| compound | system | theory | transition-state interatomic distance of the B–Cl bond broken in the reaction [Å] | lower bound on the imaginary frequency of the transition state [1/cm] |
|---|---|---|---|---|
| clean Ta(110) | reaction BCl3 → BCl2* + Cl* (dissociative adsorption), 1.23 nm² cell | r2SCAN+rVV10 | 2.11 | 183 |